First-principles data

[r²SCAN+D3(BJ)] KRbAgRhF6 (space group F-43m) (remark: doubtful: the cell and its end members may not have kept one structure): energy of mixing ΔE_mix (reference states: Rb2AgRhF6 and K2AgRhF6, both in space group Fm-3m) = 0.590 meV per atom